Simulation summary

Task: estimate the DFT (LDA) result for ordered Ge0.5Si2Sn0.5C2 (P3m1, #156) (remark: doubtful: it includes the strain energy of another functional's geometry).
Answer: formation energy 0.3 eV/atom

Task: estimate the r²SCAN+D3(BJ) result for ordered Hg0.5Zn0.5Se (C2/m, #12).
Answer: formation energy -0.3 eV/atom

Q: What does DFT-PBE give for Li2TaSbO6 (R3)?
A: The formation energy is -2.2 eV/atom.

Q: What does DFT-PBE give for ordered Sr0.5Ca0.5Al2Si2 (P2/m, #10)?
A: The formation energy is -0.3 eV/atom.

Task: estimate the DFT-PBEsol result for PtPd2NiSi4 (Pm, #6).
Answer: formation energy -0.6 eV/atom

Task: estimate the DFT-PBE result for ScSnSe2I (I-4m2, #119).
Answer: formation energy -0.9 eV/atom

Task: estimate the DFT-PBEsol result for perovskite SrBiO3.
Answer: formation energy -1.9 eV/atom

Task: estimate the PBEsol+D3(BJ) result for PbCaH4 (Pmn21, #31) (remark: doubtful: it includes the strain energy of another functional's geometry).
Answer: formation energy -0.1 eV/atom